First-principles data

| Compound | Symmetry | Case | measured | Method | Remark | Result |
|---|---|---|---|---|---|---|
| tetragonal Ba2SeS | P4/mmm | - | - | PET-OMat-S (machine-learned potential) | - | bulk elastic modulus 37 GPa |
| zinc-blende GaSb | - | - | shear modulus = 34 GPa (polycrystal, 298 K), C44 = 43 GPa, transverse speed of sound = 2.52 km/s | PBE+D4 | - | VRH shear modulus G 28.32 GPa; C44 36.06 GPa; shear sound speed (polycrystalline) 2.253 km s⁻¹ |
| orthorhombic CdSr3Ba2O6 | Pmm2 | - | - | SevenNet-l3i5 (machine-learned potential) | doubtful: the cell and its end members may not have kept one structure | mixing energy relative to Sr5CdO6 and Ba5CdO6 in the Pmmm structure 20.95 meV/atom |
| TiTaCN | R3m | (11-20) surface, 7.7 Å film | - | PET-OMAD-S (machine-learned potential) | - | specific surface energy 3.27 J/m2 |
| zinc-blende GaN | F-43m | (110) facet, 6.4 Å film | bulk GaN (β, F-43m): band gap = 3.23 eV (300 K, direct) | HSE06@PBE | - | calculated energy gap 2.81 eV |
| hexagonal Lu2O3 | - | (0001) facet, 17.3 Å film | Lu2O3 (Ia-3): electron affinity = 2 eV | PBE+D3 | - | electron affinity 2.63 eV |
| rhombohedral GaScIn2O6 | R3 | Hg replacing In (site 2 of 2), 1 in 8 | - | r²SCAN+rVV10 | doubtful: it includes the strain energy of another functional's geometry | substitution energy E_sub 5.13 eV |
| tetragonal FeMnO2 | I41/amd | (001) facet, 8.9 Å film | - | LDA | doubtful: it includes the strain energy of another functional's geometry | specific surface energy 0.91 J/m2 |
| tetragonal SnHfO4 | I41/amd | - | - | PBEsol | - | atomic volume 12.8 Å³ per atom |
| monoclinic SnTaTe4 | P2/m | atomically thin sheet, 1 layer | - | PBE+D3(BJ) | - | enthalpy of formation -0.06 eV atom⁻¹ |
| orthorhombic Zr3HfO8 | Pmm2 | Y replacing Zr (site 2 of 2), 1 in 6 | - | PBEsol | doubtful | total spin magnetic moment of the cell 0.315 Bohr magnetons; maximum atom-resolved spin moment 0.027 Bohr magnetons |
| wurtzite CdSe | P63mc | (10-10) surface, 11.2 Å film | bulk CdSe (hexagonal, P63mc): band gap = 1.7 eV | HSE06@PBE | - | calculated energy gap 1.93 eV |
| trigonal AlAgCo | P3m1 | - | - | MACE-MPA-0 (machine-learned potential) | - | atomic volume 14.3 Å³ per atom |
| cubic RbCsTeBr6 | F-43m | - | - | PBEsol | - | directionally averaged hole effective mass (harmonic mean) 1.938 mₑ; VRH shear modulus G 7.08 GPa; isotropic Young's modulus in the Voigt–Reuss–Hill (VRH) scheme 18.03 GPa; highest zone-center phonon frequency of the computed cell 204.5 cm-1; mixing energy relative to Rb2TeBr6 and Cs2TeBr6 in the Fm-3m structure 0.564 meV/atom; ν_VRH 0.274 |
| tetragonal In4CuAg | I422 | (100) facet, 6.9 Å film | - | PBE | - | average nearest-neighbour interatomic distance 2.790 angstrom; film thickness (nucleus to nucleus) 5.629 angstrom; minimum interatomic distance 2.735 angstrom |
| chalcopyrite SnBeP2 | - | (110) facet, 3.8 Å film | - | r²SCAN+D3(BJ) | - | specific surface energy 0.96 J/m2 |
| cubic Mo | Im-3m | (111) facet, 4.6 Å film | Mo (Im-3m): mean surface energy = 1.96 J/m² (solid at melting point) | LDA (VWN) | doubtful: it includes the strain energy of another functional's geometry | specific surface energy 3.38 J/m2 |
| nadorite (PbSbO2Cl) | - | Cu replacing Pb, 1 in 6 | - | HSE06 | - | calculated gap between the highest occupied and lowest unoccupied levels 2.824 eV; total spin magnetic moment of the cell 1 Bohr magnetons; maximum atom-resolved spin moment 0.732 Bohr magnetons |
| hexagonal TaTiSi2 | P-6m2 | (11-20) facet, 5.8 Å film | - | PBEsol | - | average nearest-neighbour interatomic distance 2.524 angstrom; film thickness (nucleus to nucleus) 4.420 angstrom; minimum interatomic distance 2.503 angstrom |
| phenacite-type Ge3N4 | - | neutral N monovacancy (site 1 of 2), 28-atom cell, N-rich | - | optB86b-vdW | doubtful: it includes the strain energy of another functional's geometry | defect formation enthalpy ΔH_f 2.66 eV |
| monoclinic GeBiSbTe4 | Pm | atomically thin sheet, 2 layers | bulk GeBiSbTe4 (trigonal, R-3m): band gap = 0.2 eV | r²SCAN+rVV10 | doubtful: so small a gap may close between the k-points | calculated energy gap 0.05 eV |
| tetragonal ZnCdPt2 | P4/mmm | (110) facet, 6.1 Å film | - | PBEsol | - | specific surface energy 1.56 J/m2 |
| trigonal Mo3WN4 | P-3m1 | - | - | PBEsol | - | electronic density of states near the Fermi level (within about 0.4 eV) 0.411 states/eV per atom |
| Sr2ZrSnO6 | C2/m | - | - | PBE | - | average electron effective mass 0.46 mₑ |
| InGaS3 | Cc | (010) surface, 13.3 Å film | - | AM05 | - | VBM depth below vacuum 5.79 eV |
| trigonal CdMgSTe | P3m1 | (11-20) facet, 4.3 Å film | - | HSE06@PBE | - | electron affinity 3.15 eV |
| trigonal Si2GeSn | P3m1 | (11-20) facet, 6.2 Å film, hydrogen-capped | - | PBEsol | - | electron affinity 3.31 eV |
| Nb2S3Se | P3m1 | neutral Nb vacancy (next to 3 S and 3 Se), 24-atom cell | - | PBE+D3(BJ) | doubtful | electronic density of states near the Fermi level (within about 0.4 eV) 0.541 states/eV per atom |
| ScInN2 | P3m1 | C substituting for N (site 4 of 6), 1 in 18 | - | PBEsol | - | substitution energy E_sub 3.54 eV |
| TeO2 | P43212 | neutral Te vacancy, 24-atom cell, Te-rich | - | WC | doubtful: it includes the strain energy of another functional's geometry | defect formation enthalpy ΔH_f 5.58 eV |
| rhombohedral Ag2ClBr | R-3m | - | - | PBEsol | - | a-axis lattice constant 3.944 angstrom; length of lattice vector c 19.14 angstrom; mass density 6.397 g/cm3; average nearest-neighbour interatomic distance 2.762 angstrom; minimum interatomic distance 2.742 angstrom |
| monoclinic GaScAl2O6 | Cm | - | - | PBE | - | average electron effective mass 0.37 mₑ |